DFT results

1. HfZrTiO6 (space group #156): r²SCAN calculated smallest direct gap 2.407 eV
2. YInTe2Cl2, 2D slab, biaxially strained in plane by +4.8%: HSE06 calculated smallest direct gap 2.705 eV